Within GGA-PBEsol, the band of the rock of CH3 bonded to C (mixed with the skeletal bend at CH bonded to two C and N; skeletal bend at N bonded to two C and two Mo; the 6th highest in wavenumber of 8 such; one mode per cell) at the reacting site after the step SiH3(NiPr2) → SiH3* + NiPr2* on clean Mo(110) (1.1 nm² cell) (remark: not checked against measurements; the product may have lower forms) is found to have an IR intensity per cell with the field normal to the surface of 0.0 km/mol.
Within ωB97M-V with measured sublimation enthalpies and rev-vdW-DF2's formation energy of the solid, the formation of solid TiSi2 from TiI4(g), 2 SiCl4(g) and 6 H2(g) with release of 8 HCl(g) and 4 HI(g) (remark: this method missed its lab check) is found to have a reaction enthalpy at 298 K of 7.46 eV.
The O atom (of those within 4 Å) whose 1s level changes most at an O vacancy holding one H (charge +1) in non-crystalline In–Ga–Zn oxide with [In]:[Ga]:[Zn] = 3:2:1 was studied in r²SCAN (remark: such values missed their lab check; a learned potential made the glass; some sites include a lasting rearrangement of the glass), where its mean absolute ¹⁷O NQCC (C_Q) for the 5 sites with a first coordination shell of 3 In and 1 Ga equals 2.47 MHz, its mean absolute ¹⁷O NQCC (C_Q) for the 3 sites with a first coordination shell of 1 In and 2 Ga equals 4.64 MHz and its size of the quadrupole coupling C_Q of ¹⁷O, mean over the 3 sites where it's bonded to 1 In, 2 Ga and 1 Zn equals 2.15 MHz.
Within r²SCAN, columbium carbide (Fm-3m) (in tension along [111], other stresses relaxed) (remark: past the first instability in r2SCAN) is found to have a lateral strain ε_lat parallel to [1-10] at 12.5% axial extension of -2.5 %, a lateral strain ε_lat parallel to [1-10] at 15% axial extension of -2.9 %, a lateral strain ε_lat parallel to [1-10] at 17.5% axial extension of -3.3 %, a lateral strain ε_lat parallel to [1-10] at 20% axial extension of -3.7 %, a lateral strain ε_lat parallel to [1-10] at 22.5% axial extension of -4.2 % and a lateral strain ε_lat parallel to [1-10] at 25% axial extension of -4.7 %.
polar orthorhombic (Pca21) Hf0.5Zr0.5O2 with Sc on 6.25% of the cation sites and P on 6.25% of the cation sites (stress-free, one quasi-random Hf14Zr14Sc2P2O64 cell) was studied in GGA-PBEsol (remark: not checked against measurements), where its lattice constant a equals 5.243 Å, its b-axis length equals 5.003 Å and its lattice constant c equals 5.066 Å.
Within DD-PBE0 on HSE06 geometries, a pair made of Al-site B and a native N interstitial in wurtzite aluminium nitride (charge +1, spin 1, about Cs symmetry, nucleus: Al with 4 N at 1.87 to 1.90 Å, 4.2 Å from the atom with the most spin, mean of 2 alike) (remark: the ground state is unsure) is found to have a ²⁷Al quadrupolar coupling constant of 2.21 MHz and a spin-up minus spin-down electron count in the atom's Voronoi cell of 0.007 electrons.
Within r²SCAN, an O atom (bonded to 3 In; 3.07 Å from the defect) at an O vacancy holding one H (charge -1; as H on metal; the missing O was bonded to 2 In and 1 Ga; nearest metals In at 2.0 Å, Ga at 2.2 Å, In at 2.3 Å, In at 3.4 Å and Ga at 3.6 Å) in non-crystalline In–Ga–Zn oxide with [In]:[Ga]:[Zn] = 3:1:1 (remark: not checked against measurements; a learned potential made the glass; metals trap two of the electrons, and in HSE06 such forms are almost never as stable as charge +1; without the cell's charged background, about 0.2 eV higher per unit of positive charge; with the core hole its sign may differ) is found to have an O 1s binding energy shift without final-state effects, relative to the O average in the defect-free film of -0.61 eV and an initial-state O 1s core-level binding energy shift relative to the same atom in the defect-free structure of -0.43 eV.
Within BEEF-vdW on rev-vdW-DF2 geometries, an ordered monolayer of the thiol C4H10S (R-SH → RS* + ½ H2, R = butyl) on bare RuAl(110) (remark: not checked against measurements; r2SCAN+rVV10's magnetism here may be an artefact; a small difference, which magnifies errors) is found to have an energy change per molecule added on taking the packing density from 3.19 to 3.99 per nm² (negative if energy is released) of -2.4 eV and an energy change per molecule added on taking the packing density from 3.99 to 5.32 per nm² (negative if energy is released) of -1.1 eV.